Calculated properties

Task: estimate the PBEsol + Boltzmann transport result for CsCl-type RuAl(110) roughened by 0.25 monolayer of its own atoms on random lattice sites (mean of 2 samples, 101 Å² surface cell) (remark: the same calculation in r2SCAN missed its lab check on pure metals).
Answer: complement of the specularity parameter, 1 - p (0 for specular scattering) 0.731, current-direction-averaged slope of film resistivity versus inverse thickness per surface, thick-film limit 7.94 μΩ cm nm, Δρ·d per surface, thick-film limit, I ∥ [001] 4.52 μΩ cm nm and Δρ·d per surface, thick-film limit, I ∥ [1-10] 11.37 μΩ cm nm